First-principles data

## IGZO in #10, V_Ga-V_O pair, cation-ordered structure, O site coordinated by 2 Ga + 2 Zn, average distance 2.03 Å, total magnetic moment 1 μB for q = +2 and 2 μB for q = +1, metastable configuration for q = +1
DD-r2SCAN results
remark: one charge is never the lowest (negative U)
(2+/+) defect level above the top of the valence band: 3.62 eV
(2+/+) defect level below the bottom of the conduction band: 0.46 eV

## monoclinic hafnium oxide in #14, Hf_i, charge -1, spin 1/2, about C1 symmetry, nucleus: Hf with 7 O at 2.04 to 2.25 Å, 5.16 Å from the atom with the most spin
DD-PBE0 on HSE06 geometries results
remark: hardly checked against measurements for such a metal; the orbital term is left out, and may be large; the isotropic part lacks core polarization
¹⁷⁷Hf Fermi contact hyperfine interaction: 20.2 MHz
dipolar ¹⁷⁷Hf hyperfine coupling constant T (A∥ = a_iso + 2T): 0.47 MHz

## gas-phase dissociation SiMeCl⁺ → SiMe + Cl⁺
ωB97M-V//ωB97X-D3(BJ) results
remark: not checked against measurements
dissociation energy D_0: 9.06 eV

## tetratin triphosphide in #166, structure optimized with r2SCAN
LAK + Boltzmann transport with a constant mean free path results
remark: the same calculation in r2SCAN missed its lab check; the mean Hall coefficient's sign depends on the scattering that is assumed
initial slope dρ_H/dB of the ordinary Hall resistivity for B ∥ a at 295 K (negative if electron-like): 2.32 ×10⁻¹⁰ m³/C
low-field ordinary R_H (295 K, H ∥ c): 3.70 ×10⁻¹⁰ m³/C
295 K ordinary Hall coeff. (low field, avg. over directions, − for electrons, + for holes): 2.78 ×10⁻¹⁰ m³/C

## gas-phase ligand-exchange reaction TaCl5 + Zn(C2H5)2 → Ta(C2H5)Cl4 + Zn(C2H5)Cl
ωB97M-V//ωB97X-D3(BJ) results
remark: not checked against measurements
enthalpy of reaction at 298 K: -47.0 kJ/mol
ΔG_rxn (100 °C, 1 bar): -48.8 kJ/mol
ΔG_rxn (200 °C, 1 bar): -49.5 kJ/mol
ΔG_rxn (300 °C, 1 bar): -50.2 kJ/mol
ΔG_rxn (400 °C, 1 bar): -50.8 kJ/mol

## gaseous silicon tetrafluoride (SiF4), F atom (bonded to Si; one of 4 alike), one molecule in free space
r2SCAN on r2SCAN+rVV10 geometries results
initial-state Bader charge of F (no core hole): -0.82 e
net Bader charge of the core-ionized fluorine atom, core-hole charge included: 0.03 e

## HfI4 adsorbed on amorphous SiO2 with 2.1 OSiMe3 and 2.1 OH per nm², coverage 0.69 per nm², intact
r2SCAN+rVV10 results
remark: not checked against measurements; distant slab atoms move, so it may depend on the cell's size; one small patch, and a learned potential made the glass; the surface is metastable, as it has a lower form
adsorption energy, defined as E(adsorbate/surface) − E(surface) − E(free adsorbate): -1.31 eV

## [Ga(H2O)6]³⁺(aq) + CH3S⁻(aq) ⇌ [Ga(CH3S)(H2O)5]²⁺(aq) + H2O, ligand, in any protonation state: methanethiolate
ωB97M-V/SMD//B3LYP-D4 with 12 explicit outer waters plus a DLPNO-CCSD(T) correction found without them results
remark: the same calculation in ωB97M-V/SMD missed its lab check; the method's mean absolute error on like measurements is 2.3 log units; a structure keeps a stray imaginary mode
common logarithm of the equilibrium binding constant at 25 °C: 8.7

## the gas-phase ligand exchange NiCp2 + AlH3 → NiHCp + AlH2Cp
ωB97X-D3(BJ) results
transition-state entropy at 298 K and 1 bar (relative to the separated reactants, triplet path, step 1 of 2): -134.7 J/(mol K)
zero-point contribution to the transition-state enthalpy (relative to the separated reactants, triplet path, step 1 of 2): 7.5 kJ/mol

## AlCpI2 adsorbed on Al/Ni-terminated NiAl(110)
rev-vdW-DF2 results
remark: some starts fell apart, so it may be short-lived
ΔE_ZPE upon adsorption: -0.03 eV
q_Bader(ads): 0.00 e
adsorption-induced work function change at a coverage of one adsorbate per 0.94 nm²: -0.25 eV
highest harmonic wavenumber of the adsorbate: 3129 cm-1

## gaseous Zr(MeCp)2, name: bis(methylcyclopentadienyl)zirconium
PBE0-D3(BJ)//ωB97X-D3(BJ) results
remark: the singlet is spin-contaminated, so the true gap is probably about twice this
ΔE_elec(singlet − triplet): 0.15 eV

## clean GaN(000-1)-2×2 with Ga adatoms, reaction N2H4(g) → N2H3* + H* (dissociative adsorption; N2H3 goes to the Ga adatom and H to the N rest atom) at an adatom and the nearest rest atom (bare Ga and bare N), 1.05 nm² cell
r2SCAN+rVV10 results
d(N-Ga) of the new bond, product: 1.85 Å
d(H-N) of the new bond, product: 1.02 Å

## reaction YI2⁺(g) → YI(g) + I⁺(g)
ωB97M-V//ωB97X-D3(BJ) results
remark: not checked against measurements; includes a large, rough spin-orbit shift
dissociation energy D_0: 7.27 eV

## RuCl2* + H* → RuCl* + HCl* on Ru/Si-terminated CsCl-type RuSi(110)
optB88-vdW//rev-vdW-DF2 results
remark: the same calculation in rev-vdW-DF2 missed its lab check
activation energy E_a (reference: reactants adsorbed separately): 1.54 eV

## gaseous NiO(OH)⁺, quintet, cation of: hydroxooxonickel
ωB97X-D3(BJ) results
remark: a ground state's spin is unsure
smallest nickel–oxygen internuclear separation (central atom to ligand): 1.728 Å
largest Ni–O separation between centre and ligand: 1.745 Å
O–Ni–O interatomic angle: 152 °

## amorphous phase of In-Ga-Zn-O with 3:1:2 cation stoichiometry, O atom (bonded to 2 In and 1 Zn; 3.36 Å from the defect) at interstitial H (charge -1; as H on metal; nearest metals Ga at 1.7 Å, In at 1.9 Å, Zn at 2.2 Å, Ga at 3.0 Å and In at 3.4 Å)
r2SCAN results
remark: not checked against measurements; a learned potential made the glass; the structure isn't a minimum in HSE06; usually not the lowest form at this charge; without the cell's charged background, about 0.2 eV higher per unit of positive charge; with the core hole its sign may differ
initial-state O 1s binding energy relative to the average for oxygen in the defect-free film: -0.05 eV
initial-state O 1s core-level binding energy shift relative to the same atom in the defect-free structure: 0.14 eV

## rutile TiO2 supercell (16 formula units) containing 2 interstitial H plus 1 Sr substituting for Ti, lowest-energy arrangement identified, zero stress, space group P1, ideal rutile cell setting with a ≤ b
r2SCAN+rVV10 results
remark: not checked against measurements; the rutile cell can't hold a distortion that may lower it
unit-cell dimension a: 4.580 Å
unit cell parameter b: 4.713 Å
c lattice parameter: 3.011 Å
volume per formula unit: 32.49 Å³
maximum deviation from 90° of the angles between lattice vectors: 1.7 °

## single Cu atom on free-standing ML 1H-WS2 with a pair of nearest-neighbour vacant S columns, as adsorbed, periodic sheet model with 77 atoms
r2SCAN+rVV10 results
E_HOMO − E_vac (atom side): -5.26 eV
lowest unoccupied eigenvalue aligned to the electrostatic vacuum potential on the atom's side: -4.85 eV

## wurtzite GaN with Lu on 8.33% of the cation sites, (0001) film at +2% biaxial strain, one quasi-random Ga44Lu4N48 cell
r2SCAN+rVV10 results
remark: not checked against measurements
a-axis length: 3.286 Å
c-axis lattice constant: 5.138 Å

## CHF2CF2CHF2 → CHF2CF2CHF + F (gas phase), parent molecule: 1,1,2,2,3,3-hexafluoropropane
B2GP-PLYP-D3(BJ)//ωB97X-D3(BJ) results
remark: not checked against measurements
energy required to break the bond at T = 0 K: 4.90 eV

## amorphous phase of In-Ga-Zn-O with 4:2:3 cation stoichiometry, O atom (bonded to 4 In; 3.01 Å from the defect) at interstitial H (charge +1; as a hydroxyl; nearest metals Zn at 2.3 Å, Zn at 2.6 Å, Zn at 2.7 Å, In at 2.8 Å and In at 2.8 Å)
r2SCAN results
remark: such values missed their lab check; a learned potential made the glass
C_Q(¹⁷O): 1.85 MHz
η_Q: 0.79

## SnI2 → SnI + I (gas phase)
CCSD(T)//ωB97X-D3(BJ) results
remark: not checked against measurements
energy required to break the bond at T = 0 K: 2.56 eV

## gas-phase reaction SiF3(OtBu) → SiF2(OtBu) + F
CCSD(T)//PBE0-D3(BJ) results
bond dissociation enthalpy at 298 K: 689.5 kJ/mol

## CHCCH/Ir(111) adsorption system
rev-vdW-DF2 results
q_Bader(ads): -0.39 e
adsorption-induced work function change at a coverage of one adsorbate per 1.03 nm²: -0.60 eV
highest harmonic wavenumber of the adsorbate: 3059 cm-1

## gas-phase dissociation Cu(acac)(NCMe)⁻ → Cu(NCMe) + acac⁻, NCMe: acetonitrile, acac: acetylacetonato
ωB97M-V//ωB97X-D3(BJ) results
remark: not checked against measurements; the ion is at best metastable; a dipole-bound anion wouldn't show in this basis
dissociation energy D_0: 1.37 eV

## TS geometry for migration of atomic carbon into the RuAl(100) surface terminated by Al, 1.4 carbon atoms nm⁻², on the path linking the energetically preferred shallow (≤ 2.15 Å) and deeper (2.15–4.3 Å) subsurface positions
rev-vdW-DF2 results
C z-coordinate relative to the top atoms of the clean slab (positive towards vacuum): -1.63 Å
C–Ru NN distance: 1.86 Å
C–Al NN distance: 1.91 Å
C Bader charge: -1.18 e

## one N2 molecule on free-standing monolayer h-BN with a ten-atom hole (two fused rings) whose 8 rim atoms each carry one H, TS geometry for translocation, relaxed defect not the same on both sides, one termed the upper side
r2SCAN+rVV10 results
remark: within the noise
3rd highest harmonic vibrational frequency of the guest (sheet fixed): 94 cm-1
4th highest harmonic wavenumber of the guest species (membrane atoms fixed): 85 cm-1
harmonic wavenumber of the guest with the sheet held still (5th highest mode, negative if imaginary): -16 cm-1
magnitude of the imaginary frequency along the path for a fixed sheet: 62 cm-1

## the Mo adatom on bcc Mo(111), ideal cut
PBEsol results
remark: not checked against measurements; this ideal face wouldn't be stable in equilibrium
energy of formation relative to the bulk: 0.14 eV

## bixbyite In2O3 in Ia-3, interstitial H next to interstitial O, charge +1, atom: O with 1 H at 1.03 Å, 4 In at 2.23 to 2.41 Å and 1 O at 2.42 Å, 1.0 Å from the defect
PBEsol ΔSCF on r2SCAN geometries results
remark: such values missed their lab check
O 1s XPS chemical shift relative to the defect-free host: 1.59 eV

## amorphous Si3N4 with NH2 and NH surface densities of 4.3 and 4.3 nm⁻², etch step (*N)2SiF2 + HCl(g) → (*N)SiClF2 + *NH (HCl breaking the Si-N back bond; once the site has reacted with 1 HF), cleavage of the 1.73 Å bond of the Si initially coordinated by F at 1.59 and 1.61 Å and N at 1.73 and 1.75 Å, cell area 1.16 nm²
HSE06-D3(BJ)//r2SCAN+rVV10 results
remark: r2SCAN+rVV10 missed its lab check on barriers; its edge-sharing tetrahedra may be unusually reactive; one patch of a glass that a learned potential made; one site of one small amorphous model; the surface is metastable, as it has a lower form
activation energy E_a with respect to the adsorbed reactant state: 1.31 eV
E_TS (relative to separated reactants): 0.91 eV
E_a,rev: 0.30 eV
overall energy barrier (largest rise from any state to a later one): 1.31 eV

## wurtzite AlN in P63mc, B on Al's site next to a vacancy of Al, charge -3, atom: N with 3 Al at 1.78 to 1.79 Å, 2.1 Å from the defect
r2SCAN ΔSCF results
remark: such values missed their lab check
N 1s XPS chemical shift relative to the defect-free host: -3.07 eV
N 1s BE shift due to initial-state effects, relative to the perfect lattice: -2.99 eV
core-hole screening component of the nitrogen 1s XPS chemical shift vs. the defect-free crystal: -0.08 eV

## atomic H adsorbed on fluorinated wurtzite ZnO(10-10), with 11.9 F per nm², 0.75 adsorbates per nm²
r2SCAN+rVV10 results
remark: a self-trapped state could be lower; the gap nearly closes, so it's sensitive to the cell and method; the surface is metastable, as it has a lower form; a bond of the surface opens
total Bader charge summed over the adsorbate atoms, net of nuclear charge: 0.60 e
VL shift upon adsorption: -0.71 eV
modulus of the adsorbate's Hirshfeld-projected spin magnetic moment: 0.00 μB